{"compound": "Si-I", "system": "defect pair of a substitutional Pt dopant and a substitutional Sn dopant, charge -1, spin 1/2, about C1 symmetry, nucleus: Si with 4 Si at 2.31 to 2.36 Å, 3.88 Å from the atom with the most spin", "method": "hybrid DFT (HSE06)", "remark": "sensitive to the k-mesh; the isotropic part lacks core polarization", "isotropic hyperfine constant a(²⁹Si) [MHz]": -27.1, "²⁹Si dipolar hyperfine coupling T (A∥ = a_iso + 2T) [MHz]": -2.71}
{"compound": "β-SiC", "system": "Sc at the Si position, 3C polytype, charge 0, spin 1/2, about C3v symmetry, nucleus: Si with 4 C at 1.87 to 1.88 Å, 1.87 Å from the atom with the most spin, mean of 3 alike", "method": "DD-PBE0 on HSE06 geometries", "remark": "the isotropic part lacks core polarization", "isotropic hyperfine constant a(²⁹Si) [MHz]": 23.4, "²⁹Si dipolar hyperfine coupling T (A∥ = a_iso + 2T) [MHz]": 0.82}